Computed values

HSE06 hybrid DFT gives substitutional Al on the Zr site complexed with substitutional F on the O site (Al_Zr–F_O) in HZO (Pc, No. 7) (polar orthorhombic phase, Hf and Zr in alternate (001) planes, charge -1, spin 1/2, on the O site with 1 Hf and 2 Zr at a mean 2.11 Å, about C1 symmetry, nucleus: Zr with 7 O at 2.06 to 2.29 Å, 3.49 Å from the atom with the most spin) (remark: not checked against measurements) a quadrupole coupling eQVzz/h of ⁹¹Zr of -18.9 MHz and a field-gradient asymmetry η of 0.80.
HSE06 hybrid DFT gives substitutional F on the O site complexed with substitutional Sr on the Zr site (F_O–Sr_Zr) in monoclinic zirconia (charge 0, spin 1/2, on the O site with 3 Zr at a mean 2.09 Å, about C1 symmetry, nucleus: Zr with 7 O at 2.03 to 2.44 Å, 2.05 Å from the atom with the most spin) (remark: this charge is never the stable one) a quadrupole coupling eQVzz/h of ⁹¹Zr of 30.0 MHz, a field-gradient asymmetry η of 0.39, a net spin on the atom (in its Voronoi cell) of -0.018 electrons, a net s spin on the atom (in its PAW sphere) of -0.002 electrons, a net p spin on the atom (in its PAW sphere) of -0.001 electrons and a net d spin on the atom (in its PAW sphere) of -0.013 electrons.